Calculated properties

formula	space group	case	method	result
rock-salt vanadium monoxide	-	Mo substituting for vanadium, substitution level 1/16	GGA-PBEsol	lattice parameter along the a axis 4.147 Å; avg. dopant–NN distance (6 neighbors) 2.143 Å; volume change per atom 1.208 %
Nb3CN2	P-6m2	-	GGA-PBEsol	lattice parameter along the a axis 2.964 Å; unit-cell edge length c 8.540 Å
Cu2SSe	P3m1	Sb substituting for Se (site 2 of 3), 16.7% Sb	GGA-PBEsol	lattice parameter along the a axis 3.798 Å; unit-cell edge length c 17.04 Å; avg. dopant–NN distance (4 neighbors) 2.527 Å; volume change per atom 1.465 %
cubic NiSiAs	F-43m	Ga substituting for Si, substitution level 1/8	GGA-PBEsol	lattice parameter along the a axis 5.633 Å; avg. dopant–NN distance (4 neighbors) 2.500 Å; volume change per atom 0.325 %
trigonal MoVSeTe3	P3m1	-	r²SCAN+D3(BJ)	lattice parameter along the a axis 3.512 Å; unit-cell edge length c 13.60 Å
monoclinic HfZrTi2Si4	Pm	-	GGA-PBE	lattice parameter along the a axis 5.164 Å; b-axis lattice constant 3.722 Å; unit-cell edge length c 6.742 Å; cell angle beta (conventional cell) 90.11 deg
rhombohedral LiMnF3	R-3	Cd substituting for Li, substitution level 1/8	r²SCAN	lattice parameter along the a axis 5.345 Å; unit-cell edge length c 13.87 Å; avg. dopant–NN distance (6 neighbors) 2.421 Å; volume change per atom 4.543 %
orthorhombic GeSi3	Pmn2_1	ε_biaxial = +1.5%, strain plane (001)	GGA-PBEsol	lattice parameter along the a axis 3.940 Å; b-axis lattice constant 7.883 Å; unit-cell edge length c 5.432 Å
HfZr3TiN5	R3m	C substituting for N (site 1 of 5), 6.67% C	r²SCAN	lattice parameter along the a axis 3.198 Å; unit-cell edge length c 39.09 Å; avg. dopant–NN distance (6 neighbors) 2.262 Å; volume change per atom 0.538 %
Mg2GaAl3O8	R-3m	-	r²SCAN	lattice parameter along the a axis 5.742 Å; unit-cell edge length c 14.22 Å
LiScNCl	R3m	-	GGA-PBEsol	lattice parameter along the a axis 3.298 Å; unit-cell edge length c 17.55 Å; calculated density 3.054 g cm⁻³; mean distance to the closest neighbouring atom 2.278 Å; average distance d_avg from Li to the 6 nearest atoms 2.467 Å
tetragonal Sr2GaSbO6	P4/mbm	Si substituting for Ga, substitution level 1/4	GGA-PBEsol	lattice parameter along the a axis 5.507 Å; unit-cell edge length c 8.036 Å; avg. dopant–NN distance (6 neighbors) 1.849 Å; volume change per atom -0.750 %